Computed values

When NbW2Ge3Si3 (I4mm) (+1% biaxial strain in the (100) plane) is calculated with r²SCAN (remark: doubtful), the ΔE vs. the undeformed cell is 2.896 meV per atom.
When Sb2B3N5 (R3m) (at a pressure of 2.5 GPa) is calculated with GGA-PBEsol, the a-axis lattice constant is 2.827 angstrom, the c-axis length is 40.37 angstrom, the crystal density is 6.169 g/cm³, the average nearest-neighbor distance ⟨dNN⟩ is 1.720 angstrom, the d_min(Sb–first shell) is 2.101 angstrom and the longest Sb–X distance (X = first-shell neighbor) is 2.334 angstrom.
We ran GGA-PBE on O3-lithium nickelate and found that its magnetic moment is 0.2 μB per atom.
We ran PET-OMat-S (machine-learned potential) on CrMnB4 (Pmmm) (remark: not the ground state) and found that its volume per atom is 8 Å3/atom.
We ran EAM (force field) on PdNi2 (P-3m1) and found that its volume per atom is 12 Å3/atom.
When ScGa2AlO6 (R3) (biaxial ε∥ = -0.75%, (0001) plane) is calculated with GGA-PBEsol, the hole effective mass (harmonic mean over directions) is 2.071 m_e, the ΔE vs. the undeformed cell is 1.741 meV per atom and the mean in-plane stress σ∥ (positive = tensile) is -3.484 GPa.
We ran PET-OMat-S (machine-learned potential) on SnGe2SeTe2 (P3m1) (+1.8% shear strain between [0001] and [1-100]) and found that its ΔE vs. the undeformed cell is 0.629 meV per atom and its shearing stress (τ) is 0.379 GPa.
We ran GGA-PBE on rutile hafnia (P42/mnm) and found that its ΔHf is -3.6 eV/atom. In the lab, HfO2 (phase not stated) shows a formation enthalpy of -1113 kJ/mol, or -3.845 eV/atom (298 K).